DFT results

We ran DD-PBE0 on HSE06 geometries on Hf on Al's site next to Zr on Al's site in wurtzite AlN in P63mc (charge 0, spin 1, about Cs symmetry, nucleus: Zr with 5 N at 2.09 to 2.79 Å, part of the defect and with the most spin) (remark: hardly checked against measurements for such a metal; the ground state is unsure; the orbital term is left out, and may be large; the isotropic part lacks core polarization) and found that its Zr-91 spin-dipolar hyperfine constant A_dip (A∥ = A_iso + 2A_dip) is -7.92 MHz. We ran r2SCAN on HSE06 geometries on barium incorporated on the zirconium sublattice in m-ZrO2 (charge -1, spin 1/2, about C1 symmetry, nucleus: Zr with 7 O at 1.99 to 2.36 Å, 2.29 Å from the atom with the most spin) (remark: this charge is never the stable one; the isotropic part lacks core polarization; in a test radical the isotropic part was over 25% off the all-electron value) and found that its Zr-91 spin-dipolar hyperfine constant A_dip (A∥ = A_iso + 2A_dip) is -0.40 MHz. When Al on Si's site next to interstitial H in ZrSiO4 in I41/amd (charge -1, spin 1/2, about C1 symmetry, nucleus: Zr with 8 O at 2.17 to 2.34 Å and 1 H at 2.49 Å, with the most spin) is calculated with DD-PBE0 on HSE06 geometries (remark: hardly checked against measurements for such a metal; this charge is never the stable one; the orbital term is left out, and may be large; the isotropic part lacks core polarization), the Zr-91 spin-dipolar hyperfine constant A_dip (A∥ = A_iso + 2A_dip) is 26.8 MHz. When Al on Zr's site next to C on O's site in HfZrO4 in Pc (polar orthorhombic phase, Hf and Zr in alternate (001) planes, charge 0, spin 1/2, on the O site with 1 Hf and 2 Zr at a mean 2.11 Å, about C1 symmetry, nucleus: Zr with 7 O at 2.11 to 2.29 Å, 3.09 Å from the atom with the most spin) is calculated with r2SCAN on HSE06 geometries (remark: the isotropic part lacks core polarization; in a test radical the isotropic part was over 25% off the all-electron value), the Zr-91 spin-dipolar hyperfine constant A_dip (A∥ = A_iso + 2A_dip) is -1.13 MHz. When zirconium incorporated on the yttrium sublattice paired with a vacancy on the oxygen sublattice in cubic Y2O3 in Ia-3 (charge 0, spin 1/2, on the Y site with 6 O at a mean 2.28 Å, about C1 symmetry, nucleus: Zr with 5 O at 2.08 to 2.32 Å, part of the defect and with the most spin) is calculated with DD-PBE0 on HSE06 geometries (remark: the isotropic part lacks core polarization), the Zr-91 spin-dipolar hyperfine constant A_dip (A∥ = A_iso + 2A_dip) is -7.05 MHz. When titanium incorporated on the hafnium sublattice paired with zirconium incorporated on the hafnium sublattice in ferroelectric orthorhombic HfO2 (charge -1, spin 1/2, about C1 symmetry, nucleus: Zr with 7 O at 2.04 to 2.30 Å, part of the defect, 3.73 Å from the atom with the most spin) is calculated with PBEsol on HSE06 geometries (remark: hardly checked against measurements for such a metal; the electron may be partly the host's own; the isotropic part lacks core polarization), the Zr-91 spin-dipolar hyperfine constant A_dip (A∥ = A_iso + 2A_dip) is -0.53 MHz. When Zr on In's site next to a vacancy of In in bixbyite In2O3 in Ia-3 (charge -1, spin 1/2, on the In site with 6 O at a mean 2.18 Å and the In site with 6 O at a mean 2.19 Å, about C1 symmetry, nucleus: Zr with 6 O at 1.97 to 2.26 Å, part of the defect, 5.37 Å from the atom with the most spin) is calculated with HSE (remark: this charge is never the stable one; the isotropic part lacks core polarization), the Zr-91 spin-dipolar hyperfine constant A_dip (A∥ = A_iso + 2A_dip) is -0.04 MHz. We ran DD-PBE0 on HSE06 geometries on zirconium incorporated on the silicon sublattice paired with zirconium incorporated on the silicon sublattice in alpha-quartz SiO2 in P3221 (charge -1, spin 1/2, about C1 symmetry, nucleus: Zr with 4 O at 1.93 to 1.97 Å, part of the defect, 3.06 Å from the atom with the most spin) (remark: hardly checked against measurements for such a metal; a lower, rearranged state exists; the orbital term is left out, and may be large; the isotropic part lacks core polarization) and found that its Zr-91 spin-dipolar hyperfine constant A_dip (A∥ = A_iso + 2A_dip) is -15.3 MHz. When F on O's site next to Zr on La's site in hexagonal La2O3 in P-3m1 (charge -1, spin 1/2, on the O site with 6 La at a mean 2.73 Å, about C1 symmetry, nucleus: Zr with 5 O at 2.05 to 2.20 Å, part of the defect, 4.22 Å from the atom with the most spin) is calculated with HSE (remark: the cell is far too small for this state; the isotropic part lacks core polarization), the Zr-91 spin-dipolar hyperfine constant A_dip (A∥ = A_iso + 2A_dip) is -1.05 MHz. When fluorine incorporated on the oxygen sublattice paired with zirconium incorporated on the aluminum sublattice in alpha-Al2O3 (charge +1, spin 1/2, about C1 symmetry, nucleus: Zr with 5 O at 1.99 to 2.16 Å and 1 F at 2.12 Å, part of the defect and with the most spin) is calculated with r2SCAN on HSE06 geometries (remark: hardly checked against measurements for such a metal; the orbital term is left out, and may be large; the isotropic part lacks core polarization; in a test radical the isotropic part was over 25% off the all-electron value), the Zr-91 spin-dipolar hyperfine constant A_dip (A∥ = A_iso + 2A_dip) is 23.3 MHz.